Within DFT-r2SCAN, Zr2N2O (C2/m) (+2% biaxial strain in the (100) plane) is found to have a first-shell O bond distance (max.) of 2.449 angstrom and a strain component in the direction normal to (100) of -2.285 %.